Simulation summary

Task: estimate the DFT (r2SCAN) result for the (010) surface of HfNb2IrO8 in Cmmm (10.2 Å film) (remark: doubtful: the run may have ended in a false, metastable or unconverged electronic or spin state).
Answer: density of states within about 0.2 eV of the Fermi level 0.159 states/eV per atom